Simulation summary

With r2SCAN, we obtain for a Ga atom (neighbours O at 1.85, 1.88, 1.91 and 2.01 Å; H at 1.63 Å; nearest metal In at 2.98 Å; 1.63 Å from the defect) at interstitial H (charge -1; as H on metal; nearest metals Ga at 1.6 Å, In at 1.9 Å, Ga at 2.7 Å, Zn at 3.1 Å and Ga at 3.2 Å) in amorphous indium gallium zinc oxide with an atomic ratio of In:Ga:Zn = 2:2:1 (remark: such values missed their lab check; a learned potential made the glass; usually not the lowest form at this charge) a ⁷¹Ga quadrupolar coupling constant C_Q of -16.9 MHz and a η_Q of 0.09.

With r2SCAN, we obtain for a Ga atom (bonded to 4 O at 1.78 to 1.89 Å) in InGaZnO4 in a low-density amorphous state at 4.75 g/cm³ (defect-free quenched configuration #6) (remark: such values missed their lab check; a learned potential made the glass) a ⁷¹Ga quadrupolar coupling constant C_Q of -18.7 MHz and a η_Q of 0.21.

Calculations on a Ga atom (bonded to 4 O at 1.84 to 1.89 Å) in amorphous indium gallium zinc oxide with an atomic ratio of In:Ga:Zn = 1:1:2 (defect-free quenched configuration #5) with r2SCAN with semicore states (remark: such values missed their lab check; a learned potential made the glass) yield a ⁷¹Ga quadrupolar coupling constant C_Q of -9.1 MHz.

With r2SCAN, we obtain for a Ga atom (bonded to 5 O; 3.98 Å from the defect) at interstitial H (charge -1; as a hydroxyl; nearest metals Ga at 2.4 Å, Ga at 2.4 Å, Ga at 2.8 Å, Ga at 3.2 Å and Ga at 3.4 Å) in glassy Ga2O3 (remark: such values missed their lab check; a learned potential made the glass; metals trap two of the electrons, and in HSE06 such forms are almost never as stable as charge +1; includes a lasting rearrangement of the glass) a ⁷¹Ga quadrupolar coupling constant C_Q of 22.2 MHz and a η_Q of 0.16.

Calculations on a Ga atom (bonded to 5 O; 3.99 Å from the defect) at an O vacancy holding one H (charge -1; as H on metal; the missing O was bonded to 4 In; nearest metals In at 2.0 Å, In at 2.1 Å, In at 2.2 Å, In at 2.8 Å and Ga at 3.3 Å) in indium gallium oxide (amorphous, 1 In per 2 Ga) with LAK on r2SCAN geometries (remark: such values missed their lab check; a learned potential made the glass; metals trap two of the electrons, and in HSE06 such forms are almost never as stable as charge +1) yield a ⁷¹Ga quadrupolar coupling constant C_Q of -14.8 MHz.

With HSE06 on r2SCAN geometries, we obtain for a Ga atom (bonded to 4 O; 2.45 Å from the defect) at interstitial H (charge -1; as H on metal; nearest metals Ga at 1.6 Å, Ga at 2.5 Å, Zn at 2.8 Å, Zn at 2.9 Å and Zn at 3.4 Å) in amorphous indium gallium zinc oxide with an atomic ratio of In:Ga:Zn = 1:3:2 (remark: such values missed their lab check; a learned potential made the glass; usually not the lowest form at this charge; includes a lasting rearrangement of the glass) a ⁷¹Ga quadrupolar coupling constant C_Q of 14.2 MHz.

With LAK on r2SCAN geometries, we obtain for a Ga atom (bonded to 4 O at 1.82 to 1.88 Å) (the 3rd highest in coupling of 3 such) in indium gallium oxide (amorphous, 1 In per 5 Ga) (defect-free quenched configuration #1) (remark: such values missed their lab check; a learned potential made the glass) a ⁷¹Ga quadrupolar coupling constant C_Q of -19.9 MHz.

With HSE06 on r2SCAN geometries, we obtain for a Ga atom (bonded to 4 O at 1.84 to 1.89 Å) in amorphous indium gallium zinc oxide with an atomic ratio of In:Ga:Zn = 2:1:1 (defect-free quenched configuration #1) (remark: such values missed their lab check; a learned potential made the glass) a ⁷¹Ga quadrupolar coupling constant C_Q of 21.7 MHz.